Simulation summary

crystal	case	theory	remark	minimum Cl atomic spin population (Hirshfeld)	highest Hirshfeld-partitioned spin population at a single Cl center
gaseous MoSCl3	name: trichlorosulfidomolybdenum	ωB97X-D3(BJ)	-	0.03	0.10
gaseous RuHCl3⁺	doublet, rearranged, cation of: trichlorohydridoruthenium	ωB97X-D3(BJ)	a ground state's spin is unsure	0.00	0.09
gaseous WSCl4⁺	doublet, cation of: tetrachlorosulfidotungsten	ωB97X-D3(BJ)	-	-0.01	0.12
gaseous SiHCl3⁺	doublet, cation of: trichlorosilane (TCS)	ωB97X-D3(BJ)	-	0.00	0.50
gaseous ZrFCl3⁺	doublet, cation of: trichlorofluorozirconium	ωB97X-D3(BJ)	-	0.00	0.50